Calculated properties

water-solvated [Hf(C4H6NO4)(OH)3(H2O)2] complex, distorted octahedral, singlet, ligand bound by 1 carboxyl O, protonated at amine N; ligand, in any protonation state: L-aspartate / ωB97M-V/SMD//B3LYP-D4 with no outer waters / HOMO energy -10.228 eV / LUMO energy (may be a diffuse state) 0.725 eV / continuum solvation energy -251.0 kJ/mol / dipole moment 12.29 D
[Sn(C10H12N2O8)]²⁻ in aqueous solution, roughly trigonal prismatic, singlet, ligand bound by 2 amine N and 4 carboxyl O; ligand, in any protonation state: ethylenediaminetetraacetate / ωB97M-V/SMD//B3LYP-D4 with no outer waters / HOMO energy -8.214 eV / LUMO energy (may be a diffuse state) 0.890 eV / continuum solvation energy -750.4 kJ/mol / dipole moment (about the center of mass) 12.49 D
water-solvated [Hg(NO3)(OH)(H2O)2] complex, distorted seesaw, singlet, ligand bound by 1 O; ligand, in any protonation state: nitrate / ωB97M-V/SMD//B3LYP-D4 with no outer waters / HOMO energy -10.611 eV / LUMO energy (may be a diffuse state) 0.131 eV / continuum solvation energy -121.6 kJ/mol / dipole moment 11.79 D
aqueous [MoO(H2PO4)(OH)2(H2O)2], distorted octahedral, doublet, ligand bound by 1 phosphoryl O, protonated at phosphoryl O ×2; ligand, in any protonation state: phosphate / ωB97M-V/SMD//B3LYP-D4 with no outer waters / HOMO energy -9.204 eV / LUMO energy (may be a diffuse state) -0.253 eV / continuum solvation energy -206.5 kJ/mol / dipole moment 15.94 D
[Fe(C3H4N2)2(H2O)4]²⁺ in aqueous solution, octahedral, quintet, ligand bound by 2 ring N, protonated at ring N ×2; ligand, in any protonation state: pyrazole / ωB97M-V/SMD//B3LYP-D4 with no outer waters / HOMO energy -8.855 eV / LUMO energy (may be a diffuse state) 0.489 eV / continuum solvation energy -764.5 kJ/mol / dipole moment (about the center of mass) 3.29 D
[Ti(C2H4NO2)(OH)(H2O)3]²⁺ in aqueous solution, distorted octahedral, singlet, ligand bound by 1 O on N and 1 carbonyl O, protonated at amide N; ligand, in any protonation state: acetohydroxamate / ωB97M-V/SMD//B3LYP-D4 with no outer waters / HOMO energy -10.179 eV / LUMO energy (may be a diffuse state) -0.788 eV / continuum solvation energy -879.1 kJ/mol / dipole moment (about the center of mass) 6.65 D
[Ru(C2H6NO)(C2H7NO)(H2O)2]²⁺ in aqueous solution, octahedral, doublet, ligand bound by 1 alcohol O, 1 alcohol OH and 2 amine N, protonated at coordinated alcohol O; ligand, in any protonation state: ethanolamine / ωB97M-V/SMD//B3LYP-D4 with no outer waters / HOMO energy -9.289 eV / LUMO energy (may be a diffuse state) -0.576 eV / continuum solvation energy -847.0 kJ/mol / dipole moment (about the center of mass) 9.02 D
[WO3(C3H4O3)]²⁻ in aqueous solution, distorted trigonal bipyramidal, singlet, ligand bound by 1 alcohol O and 1 carboxyl O; ligand, in any protonation state: L-lactate / ωB97M-V/SMD//B3LYP-D4 with no outer waters / HOMO energy -9.558 eV / LUMO energy (may be a diffuse state) 1.057 eV / continuum solvation energy -840.2 kJ/mol / dipole moment (about the center of mass) 6.36 D
water-solvated [Sc(C4H3O6)(H2O)4] complex, distorted capped trigonal prismatic, singlet, ligand bound by 1 alcohol O and 2 carboxyl O, protonated at alcohol O; ligand, in any protonation state: L-tartrate / ωB97M-V/SMD//B3LYP-D4 with no outer waters / HOMO energy -9.285 eV / LUMO energy (may be a diffuse state) 0.492 eV / continuum solvation energy -358.7 kJ/mol / dipole moment 29.69 D